Computed values

Q: What does r²SCAN give for MgGeP (R-3m)?
A: The Ge NQCC (absolute value) is 0.516 MHz, the highest Ge NQR frequency is 0.086 MHz, the electric field gradient V_zz at P is 8.19 ×10²¹ V/m² and the asymmetry parameter η of the P EFG tensor is 0.00.